formula  system  method  remark  result
H/Si(110) surface, H-covered everywhere but the reaction site  reaction AsH3(g) → AsH2* + H* (dissociative adsorption) at two bonded surface atoms (bare Si and bare Si), surface supercell of 1.25 nm²  HSE06-D3(BJ)//r2SCAN+rVV10 with a ωB97M-V cluster correction  not checked against measurements  E_ads of the unreacted molecule (negative = bound) -0.88 eV; energy of reaction, from isolated reactants to product -2.62 eV
clean Si(001)-2×1 covered by a two-atomic-layer Ge overlayer  reaction Ge2H6(g) → GeH3* + GeH3* (dissociative adsorption; the two halves go to facing atoms of two dimer rows) at whichever two nearby dimer atoms give the lowest path (bare Ge and bare Ge), surface supercell of 2.36 nm²  HSE06-D3(BJ)//r2SCAN+rVV10  not checked against measurements  E_ads of the unreacted molecule (negative = bound) -0.80 eV; energy of reaction, from isolated reactants to product -1.58 eV; reaction energy for the lowest-energy site found, from separated reactants to product -2.15 eV